{"formula": "Ni in place of one Si atom in the top plane of the Si-terminated C49-TiSi2(021) surface", "case": "axes a < c < b, Ni relaxes off the site", "xc": "BEEF-vdW on rescaled rev-vdW-DF2 geometries", "remark": "the same calculation in rev-vdW-DF2 missed its lab check on pure metals; the real surface would probably be partly covered by its own adatoms; reference state: not fully relaxed", "segregation energy relative to the equivalent site 5.4 Å below the surface (negative if this site is favored) [eV]": -0.09}
{"formula": "one Ir atom filling a single Co vacancy 0.1 Å beneath the Co/Si-terminated (100) facet of CoSi", "xc": "BEEF-vdW on rescaled rev-vdW-DF2 geometries", "remark": "the same calculation in rev-vdW-DF2 missed its lab check on pure metals", "segregation energy relative to the equivalent site 4.3 Å below the surface (negative if this site is favored) [eV]": -0.65}
{"formula": "F in place of one Al atom in the top plane of the Al-terminated NiAl(100) surface", "xc": "RPBE on rescaled rev-vdW-DF2 geometries", "remark": "the same calculation in rev-vdW-DF2 missed its lab check on pure metals; metastable, as the impurity lies over 1 eV lower away from the site", "segregation energy relative to the equivalent site 5.7 Å below the surface (negative if this site is favored) [eV]": -1.87}
{"formula": "Os", "sg": "P63/mmc", "case": "Sb on Os's site at the I2 stacking fault on (0001)", "xc": "RPBE on r2SCAN geometries", "remark": "not checked against measurements; the reference site may not be converged", "segregation energy at the site closest to the fault plane (negative = bound) [eV]": -0.955}
{"formula": "one Ir atom replacing one Si atom 1.5 Å under the Si-terminated (011) face of IrSi", "case": "axis convention b < a < c", "xc": "BEEF-vdW on rescaled rev-vdW-DF2 geometries", "remark": "the same calculation in rev-vdW-DF2 missed its lab check on pure metals; a whole plane shifted sideways, so it may depend on the slab's size; reference state: a whole plane shifted sideways, so it may depend on the slab's size", "segregation energy relative to the equivalent site 4.5 Å below the surface (negative if this site is favored) [eV]": -0.53}
{"formula": "SiC", "sg": "P63mc", "case": "O on Si's site at the triple Shockley stacking fault (5,3) on (0001), 4H polytype, Zhdanov numbers counted towards the Si face, charge 0", "xc": "r2SCAN (VASP)", "remark": "not checked against measurements", "segregation energy at the site closest to the fault plane (relative to the bulk hexagonal site, negative if bound) [eV]": 0.003, "ΔE_seg = E(lowest-energy site near fault) − E(bulk hexagonal site) [eV]": -0.009}
{"formula": "Ag substituting for one Ti atom at a depth of 0.2 Å in Si/Ti-terminated Ti5Si3(0001)", "xc": "rev-vdW-DF2", "remark": "this method missed its lab check on pure metals; reference state: not fully relaxed", "segregation energy relative to the equivalent site 5.1 Å below the surface (negative if this site is favored) [eV]": -1.28}
{"formula": "Hf", "sg": "P63/mmc", "case": "interstitial H at the I2 stacking fault on (0001)", "xc": "PBEsol on r2SCAN geometries", "remark": "not checked against measurements", "defect–fault interaction energy at the energetically preferred fault site, negative if attractive [eV]": -0.292}